Simulation summary

2H-stannic sulfide (P-3m1, No. 164), biaxially strained by +1.6% in the (0001) plane by PBE+D3(BJ) => calculated band-gap energy 1.06 eV [lab value: unstrained SnS2 (2H, P-3m1): band gap = 2.2 eV (indirect)]
Hf4AgZnAl6 (C2/m, No. 12), under +4.5% shear between [010] and [100] by MACE-MPA-0 (machine-learned potential) => energy relative to the unstrained structure 9.107 meV per atom, shear stress τ 3.699 GPa
TiWGe (P-62m, No. 189), biaxially strained by -1% in the (11-20) plane by r2SCAN => lattice strain perpendicular to the (11-20) planes 1.045 %
ordered GeS0.4Se0.6 (C2/m, No. 12) by MACE-MPA-0 (machine-learned potential) => lowest zone-center optical phonon frequency (negative if imaginary) -71.00 cm^-1
tistarite (dititanium trioxide) by LDA (remark: doubtful: it includes the strain energy of another functional's geometry) => formation enthalpy -3.30 eV/atom [lab value: formation enthalpy = -1520 kJ/mol (298 K)]
β-trigermanium tetranitride (P6_3/m, No. 176) by PBEsol (remark: doubtful) => formation enthalpy -0.16 eV/atom [lab value: Ge3N4 (phase not stated): formation enthalpy = -15.1 kcal/mol (298 K)]
Mo2VWS8 (P-6m2, No. 187) by r²SCAN+rVV10 => total magnetic moment per atom 0.08 μ_B/atom
GeSi3O8 (P2/m), +1% biaxial strain in the (001) plane by HSE06@PBE => calculated minimum direct band gap 5.309 eV
SnSSe, 2D form by WC (remark: doubtful: it includes the strain energy of another functional's geometry) => formation enthalpy -0.40 eV/atom
CaPbTi2O6 (Pmm2), on the lattice of CaPbZr2O6 by PBEsol => average nearest-neighbor distance 2.005 angstrom, average Ti-site bond length (6 nearest neighbors) 2.096 angstrom
cubic K3ScF6 by PBEsol => formation enthalpy -3.26 eV/atom
Ag2PbPI (P3m1, No. 156) by LDA => calculated band-gap energy 0.47 eV